{"compound": "Sn2SO", "system": "two-dimensional structure", "method": "SevenNet-0 (machine-learned potential)", "remark": "doubtful: the cell and its end members may not have kept one structure", "energy of mixing from SnO and SnS as such sheets [meV/atom]": 109.5}
{"compound": "PbCdTe2", "space_group": "#166", "method": "PET-OMat-S (machine-learned potential)", "volume [Å³ per atom]": 32}
{"compound": "Co3NiCu", "space_group": "#44", "system": "(010) surface, slab thickness = 3.5 Å", "method": "DFT (PBE)", "surface energy [J/m²]": 2.1}
{"compound": "Ca3MnO4", "space_group": "#12", "system": "(010) surface, slab thickness = 6.6 Å", "method": "MACE-MPA-0+D3(BJ) (machine-learned potential)", "surface energy [J/m²]": 1.7}
{"compound": "Ga5N2P2As", "space_group": "#160", "system": "(11-20) surface, slab thickness = 3.6 Å", "method": "DFT-LDA", "surface energy [J/m²]": 0.5}
{"compound": "TaWN2", "space_group": "P-6m2", "system": "O substituting for N, 1 in 18", "method": "DFT (PBEsol)", "density of states within about 0.4 eV of the Fermi level [states/eV per atom]": 0.386}
{"compound": "gallium antimonide", "space_group": "#156", "system": "neutral gallium vacancy (VGa), 36-atom simulation cell", "method": "PBEsol+D3", "computed gap between filled and empty levels [eV]": 0.000}
{"compound": "LaIrSi3", "space_group": "#107", "system": "neutral iridium-on-lanthanum antisite (IrLa), 25-atom simulation cell", "method": "optB88-vdW", "density of states within about 0.4 eV of the Fermi level [states/eV per atom]": 0.317}
{"compound": "zinc silicon nitride", "space_group": "#156", "system": "(11-20) surface, slab thickness = 4.6 Å", "method": "DFT (PBE)", "ionization energy [eV]": 5.6}
{"compound": "Sc2InGaO6", "space_group": "#146", "system": "substitutional tin on the gallium site (SnGa), substituted fraction x = 1/4", "method": "DFT (PBEsol)", "substitution energy [eV]": 2.0}
{"compound": "sodium hexafluorophosphate", "space_group": "#225", "method": "DFT (PBE)", "computed band gap [eV]": 7.0}
{"compound": "YSc2In2N5", "space_group": "#8", "method": "DFT (PBE)", "lattice constant a [Å]": 10.93, "lattice constant b [Å]": 3.309, "lattice constant c [Å]": 8.054}
{"compound": "Y2H6P3F3", "space_group": "#150", "system": "neutral fluorine vacancy (VF), 42-atom simulation cell", "method": "DFT (PBE)", "net spin moment of the cell [μB]": 1, "largest spin moment on one atom [μB]": 0.061}
{"compound": "Sr3HfTaNbO9", "space_group": "#38", "method": "r2SCAN meta-GGA", "remark": "doubtful: the cell and its end members may not have kept one structure", "energy of mixing from Sr3HfNb2O9 and Sr3HfTa2O9 in the Cmmm structure [meV/atom]": -5.109}
{"compound": "aurostibite (gold diantimonide)", "system": "substitutional palladium on the gold site (PdAu), substituted fraction x = 1/8", "method": "r2SCAN meta-GGA", "density of states within about 0.4 eV of the Fermi level [states/eV per atom]": 0.405}
{"compound": "In2TaVO8", "space_group": "Amm2", "method": "r2SCANh", "computed band gap [eV]": 4.6}